DFT results

Cu (space group Fm-3m, No. 225), randomly distributed W_Cu substitutional defects, 12.0 per 100 lattice sites, atoms at rest, averaged over directions
functional: PBEsol + Kubo-Greenwood
ρ_res: 136 micro-ohm cm
ratio of residual resistivity ρ_0 to defect content: 11 μΩ cm per % of sites

loss of one H atom from adsorbed N2H4 to the Ru(10-15) surface, leaving NH2NH* and H*, at a C2H5 precoverage of 5.9 per nm², 1.35 nm² cell
functional: rev-vdW-DF2
remark: this method missed its lab check on clean surfaces' barriers; the layer has a lower arrangement that the search missed; the barrier may be too high, as the path starts above the reactants' lowest state; the search may have missed a lower arrangement of the layer
E_a from the adsorbed reactant: 0.79 eV
transition-state destabilisation relative to the clean surface, both energies referenced to the gas (positive = less stable): 1.16 eV

monoclinic HfO2 (space group P21/c, No. 14), complex of an aluminum substitutional on hafnium and a tantalum substitutional on hafnium, in its lowest form at each charge
functional: HSE
remark: the pair may not be bound; the supercell may bias an open shell's anisotropy; not checked against measurements
lowest principal value of the elastic dipole tensor for q = -2, E_F = E_VBM (positive = expansive): -16.1 eV
elastic dipole P_mid (intermediate eigenvalue, positive for outward expansion of the crystal), charge -2, E_F = VBM: -3.9 eV
largest principal elastic dipole component, q = -2, Fermi level referenced to and set at the VBM (positive sign for lattice dilation): 1.3 eV

zinc-blende GaAs (space group F-43m, No. 216), tungsten substitutional on gallium, charge +1, spin 1, about Td symmetry, nucleus: Ga with 4 As at 2.45 to 2.46 Å, 8.01 Å from the atom with the most spin, mean of 12 alike
functional: HSE
site spin magnetisation (Voronoi-cell integration): 0.001 electrons

amorphous gallium zinc oxide with an atomic Ga:Zn ratio of 1:1, O atom (bonded to 3 Ga; 3.03 Å from the defect) at interstitial H (charge -1; as H on metal; nearest metals Zn at 1.7 Å, Zn at 1.8 Å, Ga at 3.0 Å, Ga at 3.1 Å and Ga at 3.1 Å)
functional: HSE06 on r2SCAN geometries
remark: such values missed their lab check; a learned potential made the glass; usually not the lowest form at this charge
¹⁷O quadrupolar coupling constant C_Q: 6.33 MHz

layered hexagonal AlN co-doped with 16.7 cat% Ca and 16.7 cat% Zr, held flat, clamped to the wurtzite phase's (0001) plane at +1% biaxial strain, one quasi-random Al32Ca8Zr8N48 cell
functional: r2SCAN+rVV10
effective coordination number of Al: 3.5
mean bond distance of Al to its bonded neighbours: 1.880 angstrom
effective coordination number of Ca: 4.6
mean bond distance of Ca to its bonded neighbours: 2.224 angstrom
effective coordination number of Zr: 4.3
mean bond distance of Zr to its bonded neighbours: 2.071 angstrom

3C-SiC (space group F-43m), O on C's site, net spin 0 μB at charge +2 and 1 μB at charge +1
functional: HSE
charge-state transition level (2+/+) referenced to the VBM: 1.90 eV
charge-state transition level (2+/+) under the CBM: 0.33 eV

the aqueous cleavage of the Si-N bond of Si(NH2)3-N(SiH3)2 (a cluster model of silicon nitride) by HF2⁻ with NH4⁺, 3 further explicit waters, etchant at 1 mol/L, its parts already together, associative path
functional: ωB97M-V/C-PCM//B3LYP-D4
remark: this method missed its lab check
free-energy difference at 25 °C (first intermediate, an adduct, minus separated reactants): -10.3 kJ mol⁻¹
relative free energy of the second transition structure (H transfer) at 25 °C, with the sum of the isolated reactants set to zero: -3.0 kJ mol⁻¹
Gibbs free energy change from the separated reactants to the second intermediate, an adduct, at 25 °C: 1.6 kJ mol⁻¹
Gibbs free energy of TS3 (Si-F bond formation) relative to the separated reactants at 25 °C: 1.9 kJ mol⁻¹